Calculated properties

Task: estimate the r²SCAN+rVV10 result for monoclinic Tl₂CS₃ (thallous thiocarbonate) (space group C2/c, no. 15) (remark: without LO-TO splitting).
Answer: highest phonon wavenumber at q = 0 (without LO–TO splitting) 916 1/cm

Task: estimate the PBEsol+SOC result for rhombohedral V₂WMo₂ (space group R3̄m, no. 166).
Answer: ρ(300 K) 7.0 uOhm cm